Simulation summary

atomic H adsorbed on Al-terminated θ-CuAl2(001)
functional: rev-vdW-DF2
remark: this method missed its lab check
E_f [reference species: H₂(g)]: -0.09 eV

corundum (Al₂O₃), interstitial Rh atom, net spin 1 μB at charge +2 and 2 μB at charge +1
functional: DD-r2SCAN
remark: such barriers missed their lab check, and real ones can be far lower
classical thermal barrier for electron capture from the 1D configuration-coordinate model, starting charge state +2: 1.70 eV
Marcus-theory energy barrier to electron capture, initial charge +2: 1.93 eV
E_b (Marcus), hole capture, q = +1: 1.38 eV

O-site F dopant in amorphous InGaZnO (In/Ga/Zn = 5/1/3), at an O site originally bonded to Ga at 1.92 Å, Zn at 2.14 Å, In at 2.26 Å, In at 2.28 Å
functional: HSE06
remark: a learned potential made the glass; not checked against measurements; one site in one model
energy of reaction of ½F₂ with the oxygen vacancy of charge 0 to give a filled site of charge +1 (Fermi level at the bottom of the conduction band, negative if energetically favourable): -4.95 eV
energy of reaction of ½F₂ with the oxygen vacancy of charge +2 to give a filled site of charge +1 (Fermi level at the bottom of the conduction band, negative if energetically favourable): -4.40 eV

gaseous Ni(OAc)2, name: bis(acetato)nickel
functional: ωB97M-V//ωB97X-D3(BJ)
remark: a ground state's spin is unsure
contribution of nickel 3d atomic orbitals to the molecular orbital that loses an electron on vertical ionization: 92 %
contribution of oxygen 2p atomic orbitals to the molecular orbital that loses an electron on vertical ionization: 8 %
root-mean-square radius of the orbital emptied on vertical ionisation: 0.9 Å